Simulation summary

In3SSe3 in P-3m1 by r²SCAN+rVV10 -> atomic volume 27.5 Å^3/atom
Tl3AsO4 (thallous arsenate) in P63 by HSE06 -> atomic volume 23.8 Å^3/atom
Pd3Si in Pnma by PBEsol -> atomic volume 14.2 Å^3/atom
SrTiF6 (strontium fluorotitanate) in Fm-3m by r2SCAN -> atomic volume 19.7 Å^3/atom
K6FeSi8 in P-1, no spin by r2SCAN -> atomic volume 30.0 Å^3/atom
LiAgF4 in I4/mcm by r²SCAN+rVV10 -> atomic volume 11.4 Å^3/atom
NdNiSb2 in P4/nmm by r2SCAN -> atomic volume 23.6 Å^3/atom
As2CsPd4Zn2 in P4/mmm by r²SCAN+rVV10 -> atomic volume 19.7 Å^3/atom
In9LiS12Se4Sn in Pmm2 by r²SCAN+rVV10 -> atomic volume 24.0 Å^3/atom
NaO4PdV in P4122 by r2SCAN -> atomic volume 13.4 Å^3/atom
F8S in Cmcm by r²SCAN+rVV10 -> atomic volume 12.9 Å^3/atom
AgCu2Te4V in P-42m by r²SCAN+rVV10 -> atomic volume 26.9 Å^3/atom